DFT results

Crystal  Case  Method  Remark  Quadrupole coupling eQVzz/h of ²⁷Al [MHz]  Net spin on the atom (in its Voronoi cell) [electrons]
sapphire (alumina)  Mg_Al-Si_Al, charge -1, spin 1/2, about C1 symmetry, nucleus: Al with 6 O at 1.83 to 2.01 Å, 3.37 Å from the atom with the most spin  DD-PBE0 on HSE06 geometries  this charge is never the stable one  2.53  0.005